Formula & System & Functional & Remark & Solution energy relative to bixbyite Y2O3 and monoclinic HfO2 [eV per Y] & Vacuum-level offset of the doped film minus that of the undoped film (dopant-side face relative to the opposite face) [eV] \\
\hline
antipolar Pbca HfO2 (001) slab in vacuum (6 cation layers) & indices referred to a 10.0 × 5.2 × 5.0 Å cell, clean surfaces, 2 Y substituting for Hf and 1 O vacancy per 52 Å² surface cell, dopants in the second cation layer from the surface & LDA on r²SCAN+rVV10 geometries & not checked against measurements; includes a lasting rearrangement of the host; includes a move of the O vacancy to the surface & -0.058 & -0.47 \\